We ran r2SCAN on Co on N's site in Ta4N5 (I4/m) (the lowest of the inequivalent sites, rich limits set by the pure elements or spontaneous vacancies, ignoring other compounds) (remark: not checked against measurements) and found that its defect formation energy of dissolved Co, Ta-rich chemical potentials, bulk Co reference is 1.34 eV and its defect formation energy of dissolved Co, N-rich chemical potentials, bulk Co reference is 2.91 eV.

When an extra Al atom in hydrogenated amorphous silicon carbonitride (SiCN:H) with 39% H (charge +3, Fermi level at mid-gap, mean over cells' lowest sites) is calculated with HSE06 on r²SCAN geometries (remark: not checked against measurements; the glass is a bond-switching model; the glass settled further in some cells), the E_sol vs. isolated Al atom is 1.00 eV.

We ran r2SCAN on amorphous Ta50C25N25 with one added Ti atom (inserted into the largest voids, then relaxed, average over sites) (remark: not checked against measurements; a learned potential made the glass; the glass settled further at some sites) and found that its dissolution energy relative to bulk Ti is -1.32 eV.

When C at a vacancy trap on the Rh sublattice of rhodium aluminide (No. 221) (C coordination: 4 Al + 1 Rh, vacancy E_f included, C ref.: CH4 with H2 evolved, Rh ref.: pure element) is calculated with r2SCAN (remark: not checked against measurements), the solution energy without ZPE correction is 6.49 eV and the ZPE-corrected solution energy is 5.93 eV.

We ran PBEsol on r²SCAN geometries on gallium incorporated on the nickel sublattice in nickel monoaluminide (No. 221) (remark: not checked against measurements) and found that its E_sol(Ga), μ_Ga = E_bulk(Ga), μ_Ni = E_bulk(Ni) is 1.76 eV.

We ran PBEsol on r²SCAN geometries on amorphous TiSi with one added Ru atom (inserted into the largest voids, then relaxed, average over sites) (remark: not checked against measurements; a learned potential made the glass) and found that its dissolution energy relative to bulk Ru is -0.97 eV.

We ran RPBE on r²SCAN geometries on Si on C's site in TiC (Fm-3m) (remark: not checked against measurements) and found that its E_sol(Si), μ_Si = E_bulk(Si), μ_C = E(diamond) is 3.18 eV.

When Mn on Al's site in TiAlN2 (I41/amd) (an ordered alloy) is calculated with r2SCAN (remark: not checked against measurements), the E_sol(Mn), μ_Mn = E_bulk(Mn), μ_Al = E_bulk(Al) is 1.27 eV.

When Cl at a vacancy trap on the Au sublattice of purple plague (No. 225) (Cl coordination: 8 Al, incl. E_f(V_Au) vs. elemental Au, Cl source: Cl2 gas) is calculated with PBEsol on rescaled r²SCAN geometries (remark: not checked against measurements), the solution energy without ZPE correction is 2.50 eV.

When silver in an interstitial position in cobalt disilicide (No. 225) is calculated with RPBE on r²SCAN geometries (remark: not checked against measurements; it pushes an atom of Co off its site), the dissolution energy of Ag, referenced to bulk Ag is 2.30 eV.

We ran RPBE on r²SCAN geometries on amorphous Ta36Si14N50 with one added V atom (inserted into the largest voids, then relaxed, average over sites) (remark: not checked against measurements; a learned potential made the glass; the glass settled further at some sites) and found that its dissolution energy relative to bulk V is -0.31 eV.

We ran r²SCAN+rVV10 on rescaled r²SCAN geometries on Cl at a vacancy trap on the N sublattice of zirconium nitride (No. 225) (Cl coordination: 6 Zr + 12 N, vacancy E_f included, Cl ref.: HCl with H2 evolved, N ref.: pure element) (remark: not checked against measurements) and found that its solution energy without ZPE correction is 5.22 eV and its E_sol incl. r2SCAN ZPE is 5.24 eV.

When iron incorporated on the aluminum sublattice in copper dialuminide (No. 140) is calculated with PBEsol on r²SCAN geometries (remark: not checked against measurements), the E_sol(Fe), μ_Fe = E_bulk(Fe), μ_Al = E_bulk(Al) is 0.94 eV.

When amorphous Si4O5N2 with one added Na atom (net charge 0, mean of per-cell minimum-energy sites) is calculated with r2SCAN (remark: not checked against measurements; a learned potential made the glass; charge or spin leaves the guest in some cells), the dissolution energy relative to bulk Na is -1.07 eV and the E_sol vs. isolated Na atom is -2.15 eV.

When an extra Zn atom in phosphosilicate glass with one P to eight Si (charge +1, Fermi level at mid-gap, mean over cells' lowest sites) is calculated with DD-PBE0 on r²SCAN geometries (remark: not checked against measurements; the glass is a bond-switching model), the E_sol vs. isolated Zn atom is -0.39 eV.

We ran r2SCAN on an extra Be atom in amorphous Ta36Si14N50 (relaxed from the largest voids, mean over sites) (remark: not checked against measurements; a learned potential made the glass; the glass settled further at some sites) and found that its dissolution energy relative to bulk Be is -0.55 eV.

We ran PBEsol on r²SCAN geometries on cobalt in an interstitial position in Ta2AlC (No. 194) (remark: not checked against measurements) and found that its dissolution energy of Co, referenced to bulk Co is 0.58 eV.

We ran PBEsol on r²SCAN geometries on cobalt in an interstitial position in vanadium nitride (No. 187) (remark: not checked against measurements) and found that its dissolution energy of Co, referenced to bulk Co is 7.21 eV.

We ran RPBE on r²SCAN geometries on copper incorporated on the carbon sublattice in zirconium carbide (No. 225) (remark: not checked against measurements) and found that its E_sol(Cu), μ_Cu = E_bulk(Cu), μ_C = E(diamond) is 2.82 eV.

When F at a vacancy trap on the Al sublattice of Ru2Al3 (No. 139) (minimum-energy V_Al site, F neighbors: 4 Al + 1 Ru, incl. E_f(V_Al), μ_F from HF consumed and H2 formed, μ_Al from elemental Al) is calculated with r2SCAN (remark: not checked against measurements), the solution energy without ZPE correction is 4.08 eV and the ZPE-corrected solution energy is 4.01 eV.

We ran HSE06 on r²SCAN geometries on amorphous TeO2 with one added Cu atom (charge state q = +1, electron chemical potential at midgap, average over the cells' most stable sites) (remark: not checked against measurements; a learned potential made the glass) and found that its E_sol vs. isolated Cu atom is -2.84 eV.

We ran optB86b-vdW on r²SCAN geometries on titanium incorporated on the tungsten sublattice in tungsten mononitride (No. 221) (rich limits from the elemental reference phases or the onset of spontaneous vacancy formation, neglecting secondary compound phases) (remark: not checked against measurements) and found that its defect formation energy of dissolved Ti, W-rich chemical potentials, bulk Ti reference is -1.40 eV and its defect formation energy of dissolved Ti, N-rich chemical potentials, bulk Ti reference is -2.49 eV.

We ran rev-vdW-DF2 on r²SCAN+rVV10 geometries on one Ne atom in hydrogenated amorphous silicon carbonitride (SiCN:H) with 39% H (modelled as Si36N22C28H54) (at one cell's lowest site, centred 2.67 Å from the nearest atom of the undisturbed glass, closest contact Ne to H 2.67 Å) (remark: not checked against measurements; the glass is a bond-switching model) and found that its dissolution energy (referenced to the free gas, negative if favorable) is -0.11 eV.

We ran PBEsol on r²SCAN geometries on palladium incorporated on the titanium sublattice in titanium disilicide (No. 70) (remark: not checked against measurements) and found that its E_sol(Pd), μ_Pd = E_bulk(Pd), μ_Ti = E_bulk(Ti) is 1.50 eV.